Calculated properties

compound	symmetry	method	result
alpha-gallium arsenate	-	optB86b-vdW	bulk modulus B0 37 GPa
calcite-type FeBO3	R-3c	hybrid DFT (HSE06)	theoretical bandgap 3.67 eV